Simulation summary

Q: What does WC give for an orthorhombic ScNiP(001) slab [Pnma, No. 62] (thickness t = 14.0 Å) (remark: doubtful: it includes the strain energy of another functional's geometry)?
A: The surface energy per unit area is 2.35 J m-2.

Q: What does LDA give for an orthorhombic Cu₂AsSe₂S(010) slab [Cmc2₁, No. 36] (thickness t = 7.3 Å)?
A: The D(E) averaged from about 0.2 eV below to about 0.2 eV above EF is 0.614 states/eV per atom.

Task: estimate the r2SCAN+rVV10 result for a neutral Li interstitial in TeSO4 [Cc] (24-atom cell) (remark: doubtful: the result may have an error that comes from the set-up or the analysis).
Answer: largest local spin magnetic moment μ_spin 0.220 Bohr magnetons

Q: What does PBEsol give for trigonal Cu₂HfP₂ [P3̄m1, No. 164]?
A: The V/N is 14.8 Å3/atom.

Q: What does SevenNet-0 (machine-learned potential) give for the point defect Li_Ag in monoclinic La₆AuAg [C2/m, No. 12] (1 of 4 replaced)?
A: The substitution energy E_sub is 0.65 eV.

Q: What does PBEsol give for hexagonal Ta₂AgAl₃ [P6₃/mmc, No. 194]?
A: The D(E) averaged from about 0.4 eV below to about 0.4 eV above EF is 0.315 states/eV per atom, the shear modulus (VRH average) is 104.2 GPa, the Hill-averaged Young's modulus is 258.6 GPa, the elastic stiffness c11 is 297.9 GPa, the elastic stiffness c12 is 85.72 GPa and the elastic stiffness c13 is 99.04 GPa.

Task: estimate the LDA result for hexagonal Y₂Ni₂Te [P6̄m2, No. 187].
Answer: D(E) averaged from about 0.4 eV below to about 0.4 eV above EF 0.868 states/eV per atom

Q: What does r2SCAN+SOC give for the neutral point defect Cu_Sb (site 1 of 3) in monoclinic Cu₁₁Sb₃ [Pm, No. 6] (28-atom simulation cell)?
A: The D(E) averaged from about 0.4 eV below to about 0.4 eV above EF is 0.266 states/eV per atom.

Q: What does HSEsol+SOC give for the point defect Au_Ag in monoclinic Ag₂HgSnS₂Se₂ [C2, No. 5] (with 12.5% gold)?
A: The calculated maximum gap around the Fermi energy is 0.833 eV and the calculated gap between the highest occupied and lowest unoccupied levels is 0.833 eV.

Q: What does TPSS give for orthorhombic Cs₂CdPb [Cmcm, No. 63] (remark: doubtful: it includes the strain energy of another functional's geometry)?
A: The heat of formation is -0.12 eV per atom.

Task: estimate the PET-OMat-S (machine-learned potential) result for a rhombohedral SrCoGe₂(112̄0) slab [R3̄m, No. 166] (thickness t = 6.0 Å).
Answer: surface energy per unit area 0.81 J m-2

Q: What does HSE06 give for the neutral point defect V_Ta in orthorhombic potassium tantalate [Cmmm, No. 65] (40-atom simulation cell)?
A: The calculated gap between the highest occupied and lowest unoccupied levels is 2.895 eV, the total spin magnetic moment of the cell is 1 Bohr magnetons and the largest local spin magnetic moment μ_spin is 0.374 Bohr magnetons.

Task: estimate the HSE06 result for the point defect C_P in hexagonal KPbP [P6₃mc, No. 186] (with 12.5% carbon).
Answer: calculated maximum gap around the Fermi energy 0.314 eV, calculated gap between the highest occupied and lowest unoccupied levels 0.314 eV, total spin magnetic moment of the cell 1 Bohr magnetons and largest local spin magnetic moment μ_spin 0.535 Bohr magnetons

Task: estimate the r2SCAN+rVV10 result for monoclinic Ge₂Sb₄SeTe₇ [Pm, No. 6].
Answer: lattice constant a 7.282 Å, b 4.216 Å and lattice parameter c 14.16 Å

Task: estimate the BLYP result for the point defect In_Hf in orthorhombic BaPbHf₂O₆ [Amm2, No. 38] (1 of 6 replaced).
Answer: total spin magnetic moment of the cell 0.933 Bohr magnetons and largest local spin magnetic moment μ_spin 0.081 Bohr magnetons

Task: estimate the r2SCAN+rVV10 result for YZnGeN3 [Cc].
Answer: calculated maximum gap around the Fermi energy 2.730 eV and calculated gap between the highest occupied and lowest unoccupied levels 2.730 eV

Task: estimate the r2SCAN result for a neutral Sn vacancy (12-fold site) in ScCu5Sn2 [P4/mmm] (32-atom cell, from the pure elements) (remark: doubtful: the cell isn't fully relaxed).
Answer: E_form 2.31 eV

Q: What does HSE06 give for a monoclinic Tl₂HfSe₃(010) slab [P2₁/m, No. 11] (thickness t = 4.0 Å)?
A: The calculated band-gap energy is 2.78 eV.

Q: What does r2SCAN+D3(BJ) give for the (11-20) surface of V4ZnAlC2 [P-6m2] (7.2 Å film) (remark: doubtful: it includes the strain energy of another functional's geometry)?
A: The surface energy per unit area is 3.30 J m-2.

Task: estimate the PBEsol result for a rhombohedral InGeTe₂(112̄0) slab [R3̄m, No. 166] (thickness t = 4.3 Å).
Answer: D(E) averaged from about 0.2 eV below to about 0.2 eV above EF 0.315 states/eV per atom

Task: estimate the LDA result for the neutral point defect V_Cu (next to 1 Ca, 12 Cu and 1 Si) in triclinic CaCu₁₁Si [P1̄, No. 2] (26-atom supercell, referenced to the pure elements) (remark: doubtful: it includes the strain energy of another functional's geometry).
Answer: E_form 1.46 eV

Q: What does PBEsol give for rhombohedral MnPdTe [R3m, No. 160]?
A: The lattice constant a is 4.387 Å and the lattice parameter c is 10.82 Å.

Task: estimate the HSE06 result for the neutral point defect Pt_Zn in tetragonal LaPt₂Zn₄ [P4₂/mnm, No. 136] (28-atom supercell, referenced to the pure elements) (remark: doubtful: it includes the strain energy of another functional's geometry).
Answer: E_form -0.58 eV

Task: estimate the LDA result for the point defect Pb_Ge in tetragonal ordered MoGe₀.₅Si₁.₅ [P4mm, No. 99] (1 of 4 replaced).
Answer: D(E) averaged from about 0.4 eV below to about 0.4 eV above EF 0.182 states/eV per atom